DFT results

Q: What does GGA-PBEsol give for NaBiO2 in R-3m (remark: doubtful: it includes the strain energy of another functional's geometry)?
A: The E − E(P4mm) is 103.7 meV per atom.

Q: What does r²SCAN give for cubic PbTiO3 in Pm-3m (started as Pm-3m) (remark: doubtful: it includes the strain energy of another functional's geometry)?
A: The E − E(P4mm) is 27.51 meV per atom.

Q: What does DFT-LDA give for rhombohedral BaTiO3 in #160 (remark: doubtful: it includes the strain energy of another functional's geometry)?
A: The E − E(P4mm) is -0.15 meV per atom.

Q: What does DFT-LDA give for BiScO3 in Pm-3m (remark: doubtful: it includes the strain energy of another functional's geometry)?
A: The E − E(P4mm) is 227.3 meV per atom.